Crystal & Symmetry & Functional & Calculated E_gap [eV] \\
\hline
KErS2 & #194 & HISS & 3.67 \\
MgSnSe2 & #12 & DFT (LDA) & 0.18 \\